ordered Ba0.5Sr0.5Au (P4/mmm) was studied in MS-B86bl (remark: doubtful), where its mean Fermi velocity equals 4.737 10⁵ m/s.
Within WC, Zr2N (P42/mnm) is found to have a density of states within about 0.2 eV of the Fermi level of 0.510 states/eV per atom.
Within LAK, AuLiCu2 (P4/mmm) is found to have a formation energy of -0.2 eV/atom.
Within r²SCAN+D3(BJ), In5GaSe3S3 (P3m1) (+1.5% biaxial strain in the (0001) plane) is found to have a strain normal to the (0001) plane of -1.137 %.